Simulation summary

Compound & Space group & Case & Theory & Remark & Result \\
\hline
copper & Fm$\bar{3}$m & ordered substitutional alloy with Ta occupying 1/16 of the Cu sites, neutral Cu15Ta cell of symmetry Im-3m, in tension along [110], other stresses relaxed & DFT (r2SCAN) & - & lateral strain in the [001] direction at 1% elongation -0.9 %; lateral strain in the [001] direction at 2.5% elongation -2.4 %; lateral strain in the [001] direction at 5% elongation -5.1 %; lateral strain in the [001] direction at 6.2% elongation -6.6 %; lateral strain in the [001] direction at 7.5% elongation -8.2 % \\
tungsten & Im$\bar{3}$m & ordered substitutional alloy with Sc occupying 1/16 of the W sites, neutral W15Sc cell of symmetry Pm-3m, in tension along [100], other stresses relaxed & DFT (r2SCAN) & - & ε$_{trans}$ (⊥ load, ⊥ [010]) at ε$_{axial}$ = +15% -4.2 %; ε$_{trans}$ (⊥ load, ⊥ [010]) at ε$_{axial}$ = +17.5% -5.0 %; ε$_{trans}$ (⊥ load, ⊥ [010]) at ε$_{axial}$ = +20% -5.9 % \\
CaO & Fm-3m & in tension along [111], other stresses relaxed & DFT (r2SCAN) & past the first instability in r2SCAN & lateral strain in the [1$\bar{1}$0] direction at 50% elongation 3.6 % \\
indium phosphide & F$\bar{4}$3m & ordered substitutional alloy with Al occupying 1/8 of the In sites, neutral In7AlP8 cell of symmetry F-43m, in tension along [111], other stresses relaxed & DFT (r2SCAN) & - & lateral strain in the [1$\bar{1}$0] direction at 15% elongation -2.0 %; lateral strain in the [1$\bar{1}$0] direction at 16.3% elongation -2.0 %; lateral strain in the [1$\bar{1}$0] direction at 17.5% elongation -2.0 %; lateral strain in the [1$\bar{1}$0] direction at 18.8% elongation -1.9 %; lateral strain in the [1$\bar{1}$0] direction at 20% elongation -1.8 % \\